Simulation summary

We ran r2SCAN+rVV10 on SF6 on a fluorinated monoclinic HfO2(001) slab with 7.6 F in bridging sites per nm² (coverage 0.95 × 10¹⁴ cm⁻², molecular state) (remark: one of several forms of this termination; the surface is metastable, as it has a lower form) and found that its closest bonding distance of adsorbate F to surface Hf is 2.61 angstrom and its largest change in sulfur-fluorine bond length on adsorption is 0.042 angstrom.